tetragonal Ba3In2O6(101) (No. 139), film thickness 12.4 Å / rev-vdW-DF2 / ionization potential: 4.63 eV
orthorhombic WMoO6 (No. 31), 2D sheet, 1-layer / vdW-DF2 / cleavage energy: 0.38 J/m²